r²SCAN predicts that RbCu₂P (No. 166) has a magnetic moment of 0.00 μB/atom.
r²SCAN predicts that Al₆PbSi₄ (No. 167) has a magnetic moment of 0.00 μB/atom.